Computed values

We ran r2SCAN+rVV10 on Sn (100) on an YF3 (010) substrate and found that its interfacial distance is 2.86 Å.

When the 197Au Mössbauer spectrum of Pd9AuSn2 in P4/mmm is calculated with r2SCAN, the gold quadrupole splitting Δ is 0.28 mm/s, the EFG tensor eigenvalue Vzz for Au is 2.62 ×10²¹ V/m² and the asymmetry parameter of the electric field gradient at Au is 0.00.

When NpAgLi2Se4 in P2/m is calculated with r2SCAN, the net magnetic moment μ is 0.00 μ_B/atom.

We ran r2SCAN on AuNiZr in I4mm and found that its EFG tensor eigenvalue Vzz for Au is -15.5 ×10²¹ V/m², its asymmetry parameter of the electric field gradient at Au is 0.00, its absolute value of the nuclear quadrupole coupling constant of gold is 205 MHz and its maximum gold nuclear quadrupole resonance (NQR) frequency is 102 MHz.

We ran DD-RSH-CAM on a Li substitutional on Mo in molybdenite (molybdenum disulphide) in P6_3/mmc (remark: further charges may be stable) and found that its 0–0 transition energy for hole capture starting from charge state -2 is 0.91 eV, its relaxation energy E_rel (hole capture, initial charge -2) is 0.04 eV, its peak emission energy Eem for hole capture at charge -2 (if radiative) is 0.86 eV and its PL band width W(300 K) for hole capture by the -2 state is 0.11 eV.

When CuLa3O2S3 in Pnma (on the r2SCAN structure) is calculated with G0W0 from PBE, the calculated direct band gap is 2.05 eV.

When Sn5SeS4 in C2/m is calculated with r2SCAN+SOC (remark: The undoped crystal's own electrons and holes change the coefficient by 10 μV/K or more up to 10¹⁹ per cm³ at 300 K, up to 10²⁰ at 600 K and up to 10²⁰ at 900 K, and the second set's often at heavier doping and lower temperature too. Those values, of which some even have their sign reversed, hang on the gap, and on giving electrons and holes the same relaxation time. r2SCAN usually makes a gap too narrow. HSE06 gives these bands a gap of 0.13 eV), the zero-doping Seebeck coefficient at 600 K in the second most conductive principal direction is -30 uV/K, the zero-doping Seebeck coefficient at 900 K in the second most conductive principal direction is -15 uV/K and the intrinsic S at T = 900 K along the principal axis with the smallest σ is -20 uV/K.

We ran HSE06 on a vacant O site in CaAl2O7B2 in R-3c (site 6a at 0 0 0.25) (remark: further charges may be stable) and found that its (2+/0) CTL above the VBM is 2.90 eV and its (2+/0) CTL below the CBM is 3.69 eV.

We ran r2SCAN on AuPdF4 in C2/c and found that its EFG tensor eigenvalue Vzz for Au is 16.6 ×10²¹ V/m², its asymmetry parameter of the electric field gradient at Au is 0.35, its absolute value of the nuclear quadrupole coupling constant of gold is 219 MHz and its maximum gold nuclear quadrupole resonance (NQR) frequency is 112 MHz.

We ran r2SCAN on the 193Ir Mössbauer spectrum of In7Ir2Y in I4/mmm and found that its iridium quadrupole splitting Δ is -0.65 mm/s, its EFG tensor eigenvalue Vzz for Ir is -4.22 ×10²¹ V/m² and its asymmetry parameter of the electric field gradient at Ir is 0.00.

We ran r2SCAN on Zn2Pt2MgSr in P-3m1 and found that its T_lum (film thickness 10 nm) is 30 %.

We ran r2SCAN on Mo2Cu3O9 in P-1 (at 300 K) and found that its median relaxation time τ of the heat carriers in the most thermally resistive direction is 2.5 ps.